Simulation summary

The (100) surface of Pd2PtCo3O6 (space group C2/m) (12.7 Å film) was studied in DFT (LDA), where its mean nearest-neighbour (NN) spacing equals 1.844 Å, its film thickness t from the outermost nuclear positions equals 12.18 Å and its shortest interatomic contact equals 1.667 Å.